Calculated properties

crystal  symmetry  theory  ⟨d⟩ from the Os site to its 4 NNs [angstrom]
OsHf2Si2  C2/m, No. 12  GGA-PBEsol  2.382